Hf3Zr3AlSb2 [P-62m] by r2SCAN => unscreened plasma frequency 2.12 eV, √⟨v_F²⟩ 3.80 ×10⁵ m/s, resistivity–mean free path product (ρλ) 42.4 ×10⁻¹⁶ Ω m², minimum plasma energy ħω_p 1.47 eV, max. plasma freq. 3.02 eV, resistivity–mean free path product along the best axis 21.1 ×10⁻¹⁶ Ω m²
tetragonal RbCo2As2 [I4/mmm, No. 139] by r2SCAN => mean Rb Bader volume 25.3 Å³, mean Co Bader volume 12.8 Å³, mean As Bader volume 25.1 Å³